| formula | space group | case | theory | remark | result |
|---|---|---|---|---|---|
| Mo1 Si4 Ti1 W2 | Pmm2, #25 | V$_\text{Ti}^{0}$ defect (next to 6 Si, 2 Ti and 4 W), 32-atom supercell | r2SCAN+SOC | - | average DOS within approximately ±0.4 eV of the Fermi level 0.425 states/eV per atom |
| Al1 In2 Zr1 | I4/mmm, #139 | - | HSE06 | - | average DOS within approximately ±0.2 eV of the Fermi level 0.276 states/eV per atom; mean carrier speed at the Fermi energy 7.858 10⁵ m/s |
| C1 In1 Nb1 Ta1 | P-6m2, #187 | Ta$_\text{In}^{0}$ defect (next to 6 In and 6 Ta), relative to the pure elements, supercell of 32 atoms | HSE06 | doubtful: it includes the strain energy of another functional's geometry | formation energy E$_{f}$ 0.2 eV |
| ordered Mg$_{0.6}$Cd$_{0.2}$Zn$_{0.2}$S$_{0.6}$Se$_{0.4}$ | Cm, #8 | - | HSE06 | - | energy of mixing ΔE$_{mix}$ (reference states: Cd$_{4}$ZnS$_{3}$Se$_{2}$ and Mg$_{4}$ZnS$_{3}$Se$_{2}$, both in space group Cm) 4.334 meV per atom |
| Al4 Cu5(110) surface | I4/mmm, #139 | 22.2 Å thick | r²SCAN | doubtful | average DOS within approximately ±0.2 eV of the Fermi level 0.290 states/eV per atom |
| RuZn3 | I4/mmm | (100) surface, 3.7 Å film | HSE06 | doubtful: it includes the strain energy of another functional's geometry | surface energy σ 1.4 J m⁻² |
| Fe4 Ni1 Pd2 Pt2 | - | thin (100)-oriented layer, thickness ≈ 11 Å, indices referred to the ordered cell, Co substituted for the outermost Pd | PBEsol | - | mean nearest-neighbour distance 2.477 Å; thickness between the outermost atoms 9.428 Å; substituent–host NN distance in the slab 2.372 Å |
| Ag2 Ge1 S1 Se2 | Cmc2$_{1}$, #36 | - | r²SCAN | - | a-axis lattice constant 12.29 Å; lattice parameter b 7.232 Å; cell length c 6.595 Å |